Calculated properties

Within DFT-r2SCAN, a neutral missing K atom in KPt₂S₃ (R3̄m) (24 atoms/cell) is found to have a mean outward displacement of first-shell atoms from the defect site of -0.005 Å and a maximum host-atom displacement of 0.064 Å.

Within DFT-PBE, a neutral missing Mo atom (site 2 of 2) in WMo₂CrN₄ (P3m1) (32 atoms/cell) (remark: doubtful) is found to have a mean outward displacement of first-shell atoms from the defect site of -0.002 Å and a maximum host-atom displacement of 0.104 Å.

Within DFT-r2SCAN, neutral Sb on the In site (site 3 of 3) in In₃Al₃AsSb₅ (Pmm2) (24 atoms/cell) is found to have a mean outward displacement of first-shell atoms from the defect site of 0.140 Å and a maximum host-atom displacement of 0.179 Å.

Within DFT-PBE, a neutral Sn-on-Ge antisite in Cd2SnGeO6 (R3) (40-atom cell) is found to have a mean outward displacement of first-shell atoms from the defect site of 0.134 Å and a maximum host-atom displacement of 0.175 Å.

A neutral missing Cd atom (next to 3 S and 1 Se) in ordered CdS₀.₅Se₀.₅ (P3m1) (36 atoms/cell) was studied in DFT-PBEsol, where its mean outward displacement of first-shell atoms from the defect site equals -0.117 Å and its maximum host-atom displacement equals 0.270 Å.

A neutral missing La atom (18-fold site) in Mg₁₇La₂ (P6₃/mmc) (38 atoms/cell) was studied in DFT-PBE, where its mean outward displacement of first-shell atoms from the defect site equals 0.024 Å and its maximum host-atom displacement equals 0.158 Å.

Within DFT-PBEsol, a neutral O vacancy (site 1 of 3) in orthorhombic Ba2SiO4 (Pnma) (28-atom cell) is found to have a mean outward displacement of first-shell atoms from the defect site of -0.147 Å and a maximum host-atom displacement of 0.155 Å.

Within DFT-PBE, a neutral As vacancy in zinc-blende InAs (F-43m) (32-atom cell) is found to have a mean outward displacement of first-shell atoms from the defect site of -0.241 Å and a maximum host-atom displacement of 0.241 Å.

Within DFT-PBEsol, neutral Co on the Si site in ZrTiCoSi₂ (I4̄m2) (25 atoms/cell) is found to have a mean outward displacement of first-shell atoms from the defect site of -0.065 Å and a maximum host-atom displacement of 0.309 Å.

Within DFT-r2SCAN, a neutral missing C atom in bütschliite K₂CaC₂O₆ (33 atoms/cell) is found to have a mean outward displacement of first-shell atoms from the defect site of -0.035 Å and a maximum host-atom displacement of 0.621 Å.

Within PBE+D3(BJ), neutral Ga on the Se site (site 2 of 3) in ordered GaSe₀.₇₅S₀.₂₅ (R3m) (32 atoms/cell) is found to have a mean outward displacement of first-shell atoms from the defect site of 0.028 Å and a maximum host-atom displacement of 0.108 Å.

Within DFT-PBEsol, neutral Bi on the Ga site (next to 2 As and 2 Bi) in Ga₃AsBi₂ (Cm) (30 atoms/cell) is found to have a mean outward displacement of first-shell atoms from the defect site of 0.291 Å and a maximum host-atom displacement of 0.410 Å.

Within DFT-PBEsol, a neutral O vacancy (site 3 of 4) in ScTaO4 (Pc) (24-atom cell) is found to have a mean outward displacement of first-shell atoms from the defect site of -0.005 Å and a maximum host-atom displacement of 0.093 Å.

Within DFT-PBEsol, a neutral missing N atom (next to 4 Al) in GaAl₂N₃ (P3m1) (24 atoms/cell) is found to have a mean outward displacement of first-shell atoms from the defect site of -0.017 Å and a maximum host-atom displacement of 0.058 Å.

A neutral missing N atom (next to 6 Ti) in ordered Hf₀.₂₅Ti₀.₇₅N (R3̄m) (32 atoms/cell) was studied in DFT-r2SCAN, where its mean outward displacement of first-shell atoms from the defect site equals 0.072 Å and its maximum host-atom displacement equals 0.073 Å.

Within DFT-r2SCAN, a neutral missing C atom (site 1 of 4) in ordered Ge₀.₅Si₄.₅C₂ (Cm) (42 atoms/cell) is found to have a mean outward displacement of first-shell atoms from the defect site of -0.173 Å and a maximum host-atom displacement of 0.581 Å.